When the band of the antisymmetric deformation of CH3 bonded to N (2 modes per cell) at the reacting site after the step O-HfCl3* + MeNH2 → O-HfCl2(NHMe)* + HCl (earlier: HfCl4 binds at O-H and loses Cl as HCl) on α-cristobalite SiO₂(101) surface with 4.9 single silanol groups per nm² (cell area 1.6 nm²) is calculated with PBEsol (remark: such values missed their lab check in r2SCAN+rVV10; another conformer than in r2SCAN+rVV10; the product may have lower forms), the intensity-weighted centroid of the harmonic frequencies is 1426 cm^-1. We ran r²SCAN+rVV10 on the band of the rock of CH2 bonded to C and Si (mixed with the rock of CH3 bonded to C; one mode per cell) at the reacting site after the step N-H* + Si(nPr)Cl3 → N-Si(nPr)Cl2* + HCl on β-Si₃N₄(0001) with 6.0 NH₂/nm² and 6.0 NH/nm² (cell area 1.5 nm²) (remark: such values missed their lab check in r2SCAN+rVV10; the product may have lower forms) and found that its vibrational frequency in the harmonic approximation is 813 cm^-1. When the band of the Si-H stretch of SiH bonded to three Si (4 modes per cell) beside the reacting site before the step BCl3(g) → BCl2* + Cl* (at two bonded surface atoms (bare Si and bare Si)) on Si(110) slab with H atoms on the remaining surface sites (cell area 1.3 nm²) is calculated with PBEsol, the intensity-weighted centroid of the harmonic frequencies is 2081 cm^-1. We ran HSE06 at r²SCAN's lattice on the (Cl_C + Si_C) complex in 4H-CSi (4H polytype, charge +2, Cs symmetry, local vibrational mode: the 2nd highest of 2, in a phonon gap) (remark: its lab check passed, but had no case like this) and found that its vibrational frequency in the harmonic approximation is 686 cm^-1.